wurtzite CdS (P63mc) | DFT (LDA) | conduction-band effective mass 0.10 m_e; vs expt.: electron mass 0.21 m_e (hexagonal)
TiWN2 (P-6m2), at 4 GPa | SevenNet-0 (machine-learned potential) | mean atomic volume 10 Å³/atom
K3S2O (P3), +1.6% biaxial strain in the (0001) plane | SevenNet-l3i5 (machine-learned potential) | mean atomic volume 28 Å³/atom
Cs2TlFeF6 (Fm-3m) | DFT-r2SCAN | calculated band-gap energy 1.3 eV